Calculated properties

[r²SCAN] NaLi2Cu2P2 in P63mc: ΔE_f = -0.51 eV per atom
[r²SCAN] NaHfZrN3 in C2/m: ΔE_f = -1.59 eV per atom
[r²SCAN] orthorhombic magnesium dichloride in Pnma, orthorhombic: ΔE_f = -2.15 eV per atom [measured: MgCl2 (CdCl2 type, R-3m): formation enthalpy -642 kJ/mol]
[r²SCAN] rhombohedral Ni3Tl2S2 in R-3m, rhombohedral: ΔE_f = -0.34 eV per atom
[r²SCAN] cubic ZrB6 in Pm-3m, cubic: ΔE_f = -0.06 eV per atom
[r²SCAN] Nb2O3BrCl3 in Pna21: ΔE_f = -2.11 eV per atom
[r²SCAN] triclinic Rb2Pb4O7 in P-1, triclinic: ΔE_f = -1.27 eV per atom
[r²SCAN] hexagonal Mo2GaAlB4 in P-6m2, hexagonal: ΔE_f = -0.18 eV per atom